Si2Ge3C (space group Imm2), under 20 GPa pressure by LDA (remark: without LO-TO splitting) => highest zone-center phonon 759 cm⁻¹
InAl3P2Sb2 (space group C2) by MACE-MPA-0 (machine-learned potential) (remark: without LO-TO splitting) => highest zone-center phonon 391 cm⁻¹
Sn2SiC (space group P3m1), uniaxially strained by +1% along [0001] by HSE06 (remark: without LO-TO splitting) => highest zone-center phonon 549 cm⁻¹
Y2SnSe (space group R-3m) by r2SCAN (remark: without LO-TO splitting) => highest zone-center phonon 181 cm⁻¹